First-principles data

| crystal | symmetry | case | functional | result |
|---|---|---|---|---|
| monoclinic CoAg2Cu2Al5 | Cm | - | PBEsol | volume 14.7 Å³ per atom |
| SrCa3Ag4 | P3m1 | on the lattice of SrCa3Cu4 | HISS | theoretical band gap 0.00 eV |
| Hf4InSn | Cmmm | - | r2SCAN | volume 21.6 Å³ per atom |
| CoPd5 | Cmmm | spins 120° spiral | PBEsol | largest spin moment on one atom 2.102 μB; density of states within about 0.4 eV of the Fermi level 1.547 states/eV per atom |